First-principles data

r²SCAN predicts that La3Ni3Si (space group C2/m) has a plasma frequency of 2.60 eV, a rms Fermi velocity of 2.70 ×10⁵ m/s, a resistivity times mean free path of 21.2 ×10⁻¹⁶ Ω m², a lowest plasma frequency of 1.76 eV, a highest plasma frequency of 2.99 eV and a resistivity times mean free path along best axis of 15.2 ×10⁻¹⁶ Ω m². r²SCAN predicts that Sr2CuGe2O7 (space group P-421m) has a mean Bader charge (Sr) of 1.68 e, a mean Bader charge (Cu) of 1.21 e, a mean Bader charge (Ge) of 2.40 e and a mean Bader charge (O) of -1.34 e.